First-principles data

formula	space group	system	observed	functional	remark	result
O3SiZn	C2/m	substitutional chlorine impurity at the oxygen site (ClO) (next to 2 Si and 1 Zn), 1/18 substitution	-	DFT (PBE)	-	energy of substitution 4.4 eV
SrZrTe6	Amm2	-	-	vdW-DF-C09	-	average volume per atom 30 Å^3/atom
wurtzite CdS	P63mc	neutral native cadmium interstitial (Cd_i), supercell size: 36 atoms	undoped CdS (hexagonal, P63mc): band gap 2.42 eV	r2SCANh	-	calculated maximum gap around the Fermi energy 1.185 eV; calculated HOMO-LUMO energy gap ΔEHL 1.002 eV
Co2Pd(10-10) slab	P63/mmc	10.9 Å thick layer	-	DFT (PBE)	-	E_surf 1.8 J m-2
SeTeW	-	neutral tellurium antisite on the selenium site (TeSe) in a sheet, supercell size: 36 atoms	-	DFT (PBEsol)	doubtful	VBM depth below vacuum 5.3 eV
HfS2Te2Zr	P3m1	neutral hafnium vacancy (VHf), 24 atoms per supercell, pure elements as reference	-	PBE+D3(BJ)	-	E_form 4.7 eV
N3Ti2Zr	P-3m1	substitutional molybdenum impurity at the zirconium site (MoZr), 1/4 substitution	-	PW91	doubtful: it includes the strain energy of another functional's geometry	energy of substitution 2.8 eV
omega-phase Ti	-	substitutional tantalum (TaTi) (11-fold site), 1/36 substitution	-	optB86b-vdW	-	near-Fermi-level density of states (DOS, window half-width ≈ 0.4 eV) 1.083 states/eV per atom